Calculated properties

| Formula | Space group | System | Theory | Calculated E$_{gap}$ [eV] | lab value |
|---|---|---|---|---|---|
| Y6Au5Sn | Cmmm | (010) surface, 7.6 Å film | HISS | 0.00 | - |
| BiSeBr (bismuth selenide bromide) | P6$_3$mc | two-dimensional (2D) nanosheet, 3 layers | PBEsol+D3 | 0.90 | bulk BiSeBr (Pnma): optical gap 1.5 eV (light polarised E parallel to c) |